DFT results

rev-vdW-DF2 gives the reaction MoI4* + Si* → MoI3* + SiI* on Si-terminated tetragonal MoSi2(112) precovered with 16.9 Si per nm² (1.24 nm² cell) (remark: the layer has a lower arrangement that the search missed; the barrier may be too high, as the path starts above the reactants' lowest state; the surface itself rearranges; the layer rearranges into a lower form than its reference) a Mo-I bond length in the transition state (breaking bond) of 3.91 Å, a r(I···Si) of the newly forming bond in the transition structure of 2.67 Å, a ν‡ (magnitude of the imaginary frequency, fixed slab) of 30 cm-1, a q_ads(TS), net Bader charge of -0.54 e and a zero-point energy contribution to the forward activation barrier of -0.01 eV.